Calculated properties

Formula	Space group	Theory	Remark	Mean electron mass [m_e]
CsAsS2	R-3m	vdW-DF-C09	-	0.20
CsKYInCl6	R3	LDA	-	1.00
KSr2InBr6	R3	HSE06	-	0.88
Li2TeS3	Cc	mBEEF	doubtful	0.52
HfSn2PtS8	C2/m	PBEsol	doubtful	0.39
Zn2Cd3S3Te2	R3m	r2SCAN	doubtful: the gap is so narrow that the bands may be inverted	0.12
BaHN	I4mm	r²SCAN+D3(BJ)	-	0.46
CsHgBiF6	P312	HISS	doubtful	5.11